DFT results

Task: estimate the GGA-PBE result for MgCuSb (I-4m2, tetragonal) (under -1.5% of biaxial strain in the (001) plane).
Answer: density of states N(E) averaged over approximately E<sub>F</sub> ± 0.4 eV 0.135 states/eV per atom

Q: What does LDA give for a bismuth dopant on a molybdenum site (Bi<sub>Mo</sub>) in MoVSe<sub>4</sub> (P-6m2, hexagonal) (1 in 4) (remark: doubtful: it includes the strain energy of another functional's geometry)?
A: The energy of substitution is 5.3 eV.

Q: What does CHGNet 0.3.0 (machine-learned potential) give for the (110) surface plane of CrAu<sub>4</sub> (I4/m, tetragonal) (13.8 Å film)?
A: The surface formation energy is 0.4 J/m^2.

Q: What does MACE-MPA-0 (machine-learned potential) give for the (100) surface plane of V<sub>3</sub>RuCo<sub>2</sub>Si<sub>3</sub> (Imm2, orthorhombic) (7.7 Å film)?
A: The surface formation energy is 1.5 J/m^2.